Calculated properties

* AuSbSn2 (P-3m1): DFT (PBEsol) calculated band gap Eg 0.00 eV
* NaOH (sodium hydroxide) (Pbcm), +0.75% biaxial strain in the (010) plane: mBJ calculated band gap Eg 6.78 eV
* Na2TeO3 (sodium tellurite) (Pma2), -0.75% uniaxial strain along [100]: HSE06@PBE calculated band gap Eg 3.61 eV
* YSc4N5 (C2/m): WC calculated band gap Eg 0.00 eV
* ZrHf5N6 (P2/m): vdW-DF-cx calculated band gap Eg 0.00 eV
* VNb4C2N3 (P-6m2): RPBE calculated band gap Eg 0.00 eV
* GeScGaTe4 (R3m): PW91 calculated band gap Eg 0.00 eV
* Zr2GeSiO8 (I-4), +3% biaxial strain in the (110) plane: DFT (PBE) calculated band gap Eg 3.70 eV